First-principles data

TaWMo2N4 (P-3m1)
functional: PBEsol+DMFT
maximum PM-phase persistent d-shell moment: 0.064 μ_B
maximum instantaneous local moment of a d shell: 1.675 μ_B
quasiparticle mass enhancement: 1.051

L21 Co2MnGa, +0.8% uniaxial strain along [110]
functional: PBEsol+DMFT
maximum PM-phase persistent d-shell moment: 3.286 μ_B
maximum instantaneous local moment of a d shell: 3.500 μ_B